First-principles data

PBEsol predicts that a neutral platinum vacancy in triclinic Zn<sub>4</sub>Pt<sub>4</sub>Mg<sub>5</sub> (space group P-1, No. 2) (calculated in a cell of 26 atoms) has a DOS near E<sub>F</sub> (about ±0.4 eV) of 0.303 states/eV per atom.
PBEsol predicts that a neutral Nb vacancy (site 1 of 5) in Nb12Pd3In (space group Pmmm) (32-atom cell) has a DOS near E<sub>F</sub> (about ±0.4 eV) of 1.053 states/eV per atom.
HSE06 predicts that a neutral P vacancy (5-fold site) in In2PSb (space group P-1) (36-atom cell) has a DOS near E<sub>F</sub> (about ±0.4 eV) of 0.263 states/eV per atom.
r2SCAN predicts that a neutral tellurium vacancy in tetragonal SnY<sub>5</sub>Te<sub>4</sub> (space group I4/m, No. 87) (calculated in a cell of 30 atoms) has a DOS near E<sub>F</sub> (about ±0.4 eV) of 0.490 states/eV per atom.
r2SCAN predicts that monoclinic ordered Sn<sub>0.5</sub>Ge<sub>0.5</sub> (space group Cm, No. 8) has a DOS near E<sub>F</sub> (about ±0.4 eV) of 0.107 states/eV per atom.
PBEsol predicts that a neutral vanadium vacancy in tetragonal PtCo<sub>2</sub>V (space group P4/mmm, No. 123) (calculated in a cell of 32 atoms) (remark: doubtful) has a DOS near E<sub>F</sub> (about ±0.4 eV) of 0.961 states/eV per atom, a spin polarization near the Fermi level of -31.09 %, a total spin moment per cell of 9.762 μ_B and a maximum local spin moment of 0.935 μ_B.
HSE06 predicts that an aluminum-on-boron substitution in T2-phase Ta<sub>5</sub>B<sub>2</sub>Ge (12.5% Al doping) has a DOS near E<sub>F</sub> (about ±0.4 eV) of 0.268 states/eV per atom.
HSE03 predicts that a neutral oxygen vacancy in cubic Cu<sub>7</sub>LaO<sub>12</sub> (space group Im-3, No. 204) (calculated in a cell of 40 atoms) has a DOS near E<sub>F</sub> (about ±0.4 eV) of 0.272 states/eV per atom.
PBEsol predicts that neutral nitrogen at an interstitial site in triclinic Sc<sub>6</sub>SbAs<sub>3</sub>S<sub>2</sub> (space group P-1, No. 2) (calculated in a cell of 36 atoms) has a DOS near E<sub>F</sub> (about ±0.4 eV) of 0.308 states/eV per atom.
BEEF-vdW predicts that triclinic ordered Si<sub>0.5</sub>Ge<sub>0.3125</sub>Sn<sub>0.1875</sub> (space group P1, No. 1) has a DOS near E<sub>F</sub> (about ±0.4 eV) of 0.101 states/eV per atom.
r2SCAN predicts that a neutral Al-on-Ti antisite in Ti2NbRu6Al3 (space group C2/m) (24-atom cell) has a DOS near E<sub>F</sub> (about ±0.4 eV) of 0.619 states/eV per atom.
MS0 predicts that tetragonal Pt<sub>9</sub>CrNb<sub>2</sub> (space group P4/mmm, No. 123) has a DOS near E<sub>F</sub> (about ±0.4 eV) of 0.518 states/eV per atom, a spin polarization near the Fermi level of 26.70 % and a maximum local spin moment of 3.511 μ_B.
r2SCAN gives Ag substituting for Cu in Ba2IrCu (space group R3m) (1 in 7) a DOS near E<sub>F</sub> (about ±0.4 eV) of 0.643 states/eV per atom.
HISS gives trigonal Ga<sub>2</sub>Co<sub>3</sub>Fe (space group P-3m1, No. 164) a DOS near E<sub>F</sub> (about ±0.4 eV) of 0.442 states/eV per atom, a spin polarization near the Fermi level of -48.34 % and a maximum local spin moment of 3.246 μ_B.
r2SCAN gives neutral antisite titanium on the molybdenum sublattice (site 2 of 3) in triclinic Mo<sub>3</sub>TiHf<sub>2</sub>N<sub>6</sub> (space group P1, No. 1) (calculated in a cell of 36 atoms) a DOS near E<sub>F</sub> (about ±0.4 eV) of 0.306 states/eV per atom.
r2SCAN+D3(BJ) gives hexagonal VMoS<sub>3</sub>Te (space group P-6m2, No. 187) a DOS near E<sub>F</sub> (about ±0.4 eV) of 0.325 states/eV per atom, a spin polarization near the Fermi level of -26.34 % and a maximum local spin moment of 0.969 μ_B.